{"formula": "unsupported (101) nanosheet comprising 8 cationic layers of orthorhombic Pca21-ZrO2", "case": "polar c axis, NH2⁻ groups added to the positive face and H⁺ ions to the negative face, 1 of each per 37 Å² surface cell", "xc": "r²SCAN+rVV10", "remark": "not checked against measurements; sensitive to the arrangement of H; the k-mesh can miss a band edge", "ionisation energy (polarization's positive face) [eV]": 6.13, "ionisation energy (polarization's negative face) [eV]": 5.95, "electron affinity (polarization's positive face) [eV]": 2.21, "electron affinity (polarization's negative face) [eV]": 2.03, "calculated band gap (counting any surface states) [eV]": 3.9}
{"formula": "substrate-free film of 6 cation layers cut parallel to (10-10) from a wurtzite-type ZnO crystal (P63mc)", "case": "2×1 supercell, 3 H2O adsorbed on each surface per 34 Å² cell", "xc": "one-shot HSE06 on r²SCAN+rVV10 orbitals and geometries", "remark": "not checked against measurements; some molecules are loosely bound and turn easily; sensitive to the arrangement of H; the k-mesh can miss a band edge", "ionisation energy (mean of both faces) [eV]": 7.25, "electron affinity (mean of both faces) [eV]": 4.33, "calculated band gap (counting any surface states) [eV]": 2.9}
{"formula": "unsupported (001) nanosheet comprising 6 cationic layers of orthorhombic Pca21-Hf0.5Zr0.5O2", "case": "each surface loses 1 O per 26 Å² cell and gains 2 F per atom lost, polar direction c, Hf and Zr ordered in alternate layers, face polarities refer to the film as cut", "xc": "HSE06 on r²SCAN+rVV10 geometries", "remark": "not checked against measurements; the film left that phase as it relaxed, and what it became depends on the search; the k-mesh can miss a band edge", "ionisation energy (polarization's positive face) [eV]": 8.51, "ionisation energy (polarization's negative face) [eV]": 8.67, "electron affinity (polarization's positive face) [eV]": 3.23, "electron affinity (polarization's negative face) [eV]": 3.39, "calculated band gap (counting any surface states) [eV]": 5.3}
{"formula": "isolated HfO2(101) slab of 4 cation layers cleaved from the bulk polar orthorhombic Pmn21 phase", "case": "indices referred to a 3.4 × 5.1 × 3.8 Å cell, clean surfaces, faces labeled by the as-cut polarization", "xc": "r²SCAN+rVV10", "remark": "not checked against measurements; the film left that phase as it relaxed, and what it became depends on the search; the k-mesh can miss a band edge", "ionisation energy (polarization's positive face) [eV]": 7.45, "ionisation energy (polarization's negative face) [eV]": 7.45, "electron affinity (polarization's positive face) [eV]": 3.25, "electron affinity (polarization's negative face) [eV]": 3.25, "calculated band gap (counting any surface states) [eV]": 4.2}
{"formula": "brookite TiO2(001) (Pbca, free-standing slab, 6 cation layers)", "case": "reference cell for hkl: 9.2 × 5.4 × 5.1 Å, adsorbate loading per face: 5 HF per 50 Å²", "xc": "one-shot HSE06 on r²SCAN+rVV10 orbitals and geometries", "remark": "not checked against measurements; some molecules are loosely bound and turn easily; sensitive to the arrangement of H; the k-mesh can miss a band edge", "ionisation energy (mean of both faces) [eV]": 8.41}
{"formula": "isolated slab with 6 metal-atom layers built from bulk P21/c HfO2 in the (-111) orientation", "case": "bare, doped with 1 Ce for Hf per 44 Å² cell, dopants in the second cation layer", "xc": "r²SCAN+rVV10", "remark": "not checked against measurements; the k-mesh can miss a band edge", "ionisation energy (face near the dopants) [eV]": 6.84, "ionisation energy (far face) [eV]": 6.84, "electron affinity (face near the dopants) [eV]": 5.00, "electron affinity (far face) [eV]": 5.00, "calculated band gap (counting any surface states) [eV]": 1.8}
{"formula": "unsupported 3-cation-layer slab model of the rutile (P42/mnm) SnO2 (001) surface", "case": "without adsorbed species", "xc": "r²SCAN+rVV10", "remark": "not checked against measurements; the k-mesh can miss a band edge", "ionisation energy (mean of both faces) [eV]": 6.48, "electron affinity (mean of both faces) [eV]": 5.51, "calculated band gap (counting any surface states) [eV]": 1.0}
{"formula": "unsupported (001) nanosheet comprising 6 cationic layers of orthorhombic Pca21-ZrO2", "case": "polar axis [001], 1×2 slab with 2 OH⁻ added to the positively poled face and 2 H⁺ to the negatively poled face, 1 Zr replaced by Sr and 1 O removed per 53 Å² cell, Sr in the outermost cation layer of the positively poled face", "xc": "one-shot HSE06 on r²SCAN+rVV10 orbitals and geometries", "remark": "not checked against measurements; sensitive to the arrangement of H; the k-mesh can miss a band edge", "ionisation energy (polarization's positive face) [eV]": 7.79, "ionisation energy (polarization's negative face) [eV]": 6.30, "electron affinity (polarization's positive face) [eV]": 2.79, "electron affinity (polarization's negative face) [eV]": 1.30, "calculated band gap (counting any surface states) [eV]": 5.0}